PBEsol+DMFT run on MnPt8 (space group I4/mmm), neutral Pt vacancy (next to 1 Mn and 11 Pt), 27-atom cell finished: largest persistent d-electron local moment in the paramagnet = 4.023 μB, maximum short-time (τ = 0) d-shell moment = 4.120 μB
PBEsol+DMFT run on intermetallic MnAu2Ag(100) (space group I-4m2), 6.0 Å film finished: largest persistent d-electron local moment in the paramagnet = 4.034 μB, maximum short-time (τ = 0) d-shell moment = 4.084 μB
PBEsol+DMFT run on Fe3Pt2Pd (space group P2/m), (001) surface, 13.0 Å film finished: largest persistent d-electron local moment in the paramagnet = 2.852 μB, maximum short-time (τ = 0) d-shell moment = 2.984 μB
PBEsol+DMFT run on VGeSb(100) (space group P4/nmm), 7.2 Å film finished: largest persistent d-electron local moment in the paramagnet = 1.890 μB, maximum short-time (τ = 0) d-shell moment = 2.575 μB
PBEsol+DMFT run on Ti2CrIr (space group Fm-3m) finished: largest persistent d-electron local moment in the paramagnet = 0.674 μB, maximum short-time (τ = 0) d-shell moment = 2.066 μB, quasi-particle mass in units of the bare band mass = 1.413
PBEsol+DMFT run on manganese cobalt boride MnCoB2 (space group Pmc2_1) finished: largest persistent d-electron local moment in the paramagnet = 1.090 μB, maximum short-time (τ = 0) d-shell moment = 2.176 μB, quasi-particle mass in units of the bare band mass = 2.039
PBEsol+DMFT run on lithium strontium ruthenium oxide LiSr2RuO6 (space group I4/m) finished: largest persistent d-electron local moment in the paramagnet = 0.457 μB, maximum short-time (τ = 0) d-shell moment = 1.747 μB, quasi-particle mass in units of the bare band mass = 1.254
PBEsol+DMFT run on RhCo4 (space group I4/mmm), (110) surface, 3.6 Å film finished: largest persistent d-electron local moment in the paramagnet = 1.341 μB, maximum short-time (τ = 0) d-shell moment = 1.800 μB, quasi-particle mass in units of the bare band mass = 4.101
PBEsol+DMFT run on hafnium cobalt boride HfCo2B2 (space group I4/mmm), (100) surface, 3.4 Å film finished: largest persistent d-electron local moment in the paramagnet = 0.241 μB, maximum short-time (τ = 0) d-shell moment = 1.449 μB, quasi-particle mass in units of the bare band mass = 1.244
PBEsol+DMFT run on intermetallic Ta2CrMn3 (space group R-3m), point defect W_Ta, 1 in 8 finished: largest persistent d-electron local moment in the paramagnet = 0.883 μB, maximum short-time (τ = 0) d-shell moment = 2.202 μB
PBEsol+DMFT run on Mo2V2S3Te5 (space group P3m1), neutral S vacancy (site 2 of 3), 36-atom cell finished: largest persistent d-electron local moment in the paramagnet = 1.213 μB, maximum short-time (τ = 0) d-shell moment = 2.141 μB
PBEsol+DMFT run on CuSiO3 (space group Pmma), Fe substituting for Si, 1 in 6 (remark: not the ground state) finished: largest persistent d-electron local moment in the paramagnet = 4.302 μB, maximum short-time (τ = 0) d-shell moment = 4.392 μB
PBEsol+DMFT run on hafnium chromium boride Hf2CrB6 (space group P6/mmm), (10-10) surface, 9.2 Å film finished: largest persistent d-electron local moment in the paramagnet = 0.925 μB, maximum short-time (τ = 0) d-shell moment = 2.108 μB, quasi-particle mass in units of the bare band mass = 2.518
PBEsol+DMFT run on InSb-IV (space group Cmcm), point defect Mo_In (site 1 of 2), 1 in 12 finished: largest persistent d-electron local moment in the paramagnet = 2.022 μB, maximum short-time (τ = 0) d-shell moment = 2.588 μB
PBEsol+DMFT run on intermetallic TaVRuAl(110) (space group F-43m), 8.7 Å film finished: largest persistent d-electron local moment in the paramagnet = 2.492 μB, maximum short-time (τ = 0) d-shell moment = 2.919 μB
PBEsol+DMFT run on Y2TiIrSi2 (space group P-4m2) finished: largest persistent d-electron local moment in the paramagnet = 0.184 μB, maximum short-time (τ = 0) d-shell moment = 1.592 μB, quasi-particle mass in units of the bare band mass = 1.046